First-principles data

triclinic Mo$_2$S$_3$Te (space group P1, no. 1), phosphorus substitutional on tellurium (P$_{Te}$) (site 1 of 2), 1 in 4 / PBE+D3(BJ) / unit-cell edge length a: 3.217 Å / cell parameter along the b axis: 5.557 Å / c: 12.74 Å / ⟨d⟩ from the doped site to its 3 NNs: 2.427 Å / relative change in mean atomic volume: -3.059 %
W2S2SeTe (space group P3m1), Nb substituting for W (next to 3 S and 3 Te), 1 in 8 / r2SCAN+D3(BJ) / unit-cell edge length a: 3.312 Å / c: 12.91 Å / ⟨d⟩ from the doped site to its 6 NNs: 2.589 Å / relative change in mean atomic volume: 0.718 %
L12 HfRh$_3$, zirconium substitutional on hafnium (Zr$_{Hf}$), 1 in 8 / r²SCAN / unit-cell edge length a: 3.915 Å / ⟨d⟩ from the doped site to its 12 NNs: 2.779 Å / relative change in mean atomic volume: 0.187 %
Heusler Ni2MnSb (space group Fm-3m), Li substituting for Ni, 12.5% Li / GGA-PBE / unit-cell edge length a: 6.091 Å / ⟨d⟩ from the doped site to its 8 NNs: 2.663 Å / relative change in mean atomic volume: 1.261 %
Mo$_2$SSe$_2$Te, two-dimensional (2D) nanosheet / GGA-PBE / unit-cell edge length a: 6.588 Å / cell parameter along the b axis: 6.853 Å / thickness d from the bottommost to the topmost atom: 3.794 Å
tetragonal Fe$_6$PdPt (space group P4/mmm, no. 123), nickel substitutional on platinum (Ni$_{Pt}$), 1 in 4 / GGA-PBE / unit-cell edge length a: 5.282 Å / c: 3.673 Å / ⟨d⟩ from the doped site to its 12 NNs: 2.570 Å / relative change in mean atomic volume: -1.373 %
rhombohedral Ga$_2$In$_5$N$_7$ (space group R3m, no. 160), germanium substitutional on indium (Ge$_{In}$) (site 5 of 5), 6.67% Ge / GGA-PBEsol / unit-cell edge length a: 3.412 Å / c: 58.72 Å / ⟨d⟩ from the doped site to its 4 NNs: 1.904 Å / relative change in mean atomic volume: -1.087 %
CdMgTe2 (space group P3m1), Sb substituting for Te (next to 3 Cd and 1 Mg), under +1.6% of biaxial strain in the (0001) plane, 1 in 18 / GGA-PBEsol / unit-cell edge length a: 4.649 Å / c: 7.364 Å / ⟨d⟩ from the doped site to its 4 NNs: 2.776 Å / relative change in mean atomic volume: 0.034 %
epsilon-NTi$_2$ / GGA-PBE / unit-cell edge length a: 4.954 Å / c: 3.034 Å [lab value: a = 4.94, c = 3.03 Å (ε, tetragonal)]
Hg2STe (space group R3m) / DFT-LDA / unit-cell edge length a: 4.328 Å / c: 21.32 Å / theoretical density: 8.081 g/cm3 / mean distance to the closest neighbouring atom: 2.585 Å / shortest nearest-neighbor distance: 2.502 Å
tetragonal InN$_5$Sc$_3$Y (space group I4mm, no. 107), germanium substitutional on nitrogen (Ge$_{N}$) (next to 2 Sc and 4 Y), 1 in 25 / GGA-PBEsol / unit-cell edge length a: 3.292 Å / c: 23.07 Å / ⟨d⟩ from the doped site to its 6 NNs: 2.523 Å / relative change in mean atomic volume: 2.918 %
tetragonal As$_4$Ga$_3$In$_2$P (space group I$\bar{4}$m2, no. 119) / GGA-PBEsol / unit-cell edge length a: 4.093 Å / c: 29.00 Å
NbWS2Se2 (space group P-6m2), Sb substituting for S, 25% Sb / r2SCAN+D3(BJ) / unit-cell edge length a: 3.292 Å / c: 13.10 Å / ⟨d⟩ from the doped site to its 3 NNs: 3.000 Å / relative change in mean atomic volume: 3.062 %
CdI2-type NiO$_2$ / PBE+D3(BJ) / unit-cell edge length a: 2.814 Å / c: 4.428 Å
rhombohedral SSn$_2$Te (space group R$\bar{3}$m, no. 166) / GGA-PBEsol / unit-cell edge length a: 4.256 Å / c: 20.61 Å / theoretical density: 6.117 g/cm3 / mean distance to the closest neighbouring atom: 2.947 Å / shortest nearest-neighbor distance: 2.892 Å
trigonal Ge$_2$SiSn (space group P3m1, no. 156), boron substitutional on silicon (B$_{Si}$) (site 3 of 3), 1 in 9 / GGA-PBE / unit-cell edge length a: 4.126 Å / c: 20.48 Å / ⟨d⟩ from the doped site to its 4 NNs: 2.211 Å / relative change in mean atomic volume: -2.688 %
tetragonal CuO (space group P4$_2$/mmc, no. 131), hydrogen substitutional on oxygen (H$_{O}$), 1 in 16 / GGA-PBE / unit-cell edge length a: 2.934 Å / c: 5.135 Å / ⟨d⟩ from the doped site to its 4 NNs: 1.823 Å / relative change in mean atomic volume: -1.292 %
stannite CdCu$_2$S$_4$Sn, magnesium substitutional on copper (Mg$_{Cu}$), 25% Mg / r²SCAN / unit-cell edge length a: 5.656 Å / c: 11.15 Å / ⟨d⟩ from the doped site to its 4 NNs: 2.452 Å / relative change in mean atomic volume: 5.168 %
trigonal BGaP$_2$ (space group P3m1, no. 156) / GGA-PBEsol / unit-cell edge length a: 3.487 Å / c: 5.907 Å
half-Heusler BiLuPt, nickel substitutional on platinum (Ni$_{Pt}$), 25% Ni / GGA-PBEsol / unit-cell edge length a: 6.522 Å / ⟨d⟩ from the doped site to its 8 NNs: 2.780 Å / relative change in mean atomic volume: -2.688 %
rhombohedral S$_3$Sb$_2$ (space group R$\bar{3}$m, no. 166), bismuth substitutional on sulfur (Bi$_{S}$) (6-fold site), under +1.5% of biaxial strain in the (0001) plane, 1 in 21 / PBE+D3(BJ) / unit-cell edge length a: 3.938 Å / c: 26.98 Å / ⟨d⟩ from the doped site to its 6 NNs: 3.015 Å / relative change in mean atomic volume: 0.806 %
SnWO5 (space group Pmc21), Al substituting for Sn, 1 in 4 / GGA-PBEsol / unit-cell edge length a: 3.754 Å / cell parameter along the b axis: 7.759 Å / c: 6.236 Å / ⟨d⟩ from the doped site to its 6 NNs: 1.932 Å / relative change in mean atomic volume: -1.532 %
monoclinic GeO$_6$Si$_2$ (space group C2, no. 5), nitrogen substitutional on oxygen (N$_{O}$) (site 1 of 3), 2.78% N / GGA-PBE / unit-cell edge length a: 8.813 Å / cell parameter along the b axis: 5.010 Å / c: 5.578 Å / ⟨d⟩ from the doped site to its 2 NNs: 1.780 Å / relative change in mean atomic volume: 0.395 %
orthorhombic LiO$_4$Ti$_2$ (space group Imm2, no. 44), bismuth substitutional on titanium (Bi$_{Ti}$) (site 2 of 2), 1 in 10 / GGA-PBEsol / unit-cell edge length a: 3.808 Å / cell parameter along the b axis: 4.073 Å / c: 9.463 Å / ⟨d⟩ from the doped site to its 6 NNs: 2.265 Å / relative change in mean atomic volume: 7.120 %
HfTiO4 (space group P-421m), Zr substituting for Ti, 1 in 4 / DFT-LDA / unit-cell edge length a: 4.701 Å / c: 6.186 Å / ⟨d⟩ from the doped site to its 6 NNs: 2.069 Å / relative change in mean atomic volume: 2.734 %
rhombohedral N$_2$SiZn (space group R3m, no. 160) / GGA-PBEsol / unit-cell edge length a: 3.055 Å / c: 15.48 Å
Mo4SSe7 (space group P3m1), As substituting for Se (site 7 of 7), 1 in 21 / PBE+D3(BJ) / unit-cell edge length a: 3.261 Å / c: 25.10 Å / ⟨d⟩ from the doped site to its 3 NNs: 2.531 Å / relative change in mean atomic volume: -0.481 %
tetragonal CoFe$_2$Mn$_2$ (space group I4mm, no. 107), copper substitutional on manganese (Cu$_{Mn}$) (8-fold site), 1 in 10 / GGA-PBEsol / unit-cell edge length a: 2.764 Å / c: 14.21 Å / ⟨d⟩ from the doped site to its 8 NNs: 2.470 Å / relative change in mean atomic volume: -0.503 %
Tl3Al3Se5Te (space group Cm), Ti substituting for Al (site 3 of 3), 1 in 9 / PBE+D3(BJ) / unit-cell edge length a: 19.91 Å / cell parameter along the b axis: 3.979 Å / c: 9.359 Å / ⟨d⟩ from the doped site to its 4 NNs: 2.600 Å / relative change in mean atomic volume: -0.674 %
glaserite-type K$_3$NaO$_8$Se$_2$ (space group P$\bar{3}$m1, no. 164), tellurium substitutional on selenium (Te$_{Se}$), 1 in 6 / r²SCAN / unit-cell edge length a: 5.876 Å / c: 7.515 Å / ⟨d⟩ from the doped site to its 4 NNs: 1.814 Å / relative change in mean atomic volume: 1.742 %
tetragonal N$_3$Sc$_2$Y (space group I4/mmm, no. 139) / GGA-PBEsol / unit-cell edge length a: 3.271 Å / c: 13.78 Å / theoretical density: 4.973 g/cm3 / mean distance to the closest neighbouring atom: 2.210 Å / shortest nearest-neighbor distance: 2.159 Å
tetragonal Pb$_3$SeSnTe$_3$ (space group P4/mmm, no. 123), antimony substitutional on lead (Sb$_{Pb}$) (next to 1 Se and 5 Te), 1 in 12 / GGA-PBE / unit-cell edge length a: 4.555 Å / c: 12.81 Å / ⟨d⟩ from the doped site to its 6 NNs: 3.121 Å / relative change in mean atomic volume: -0.374 %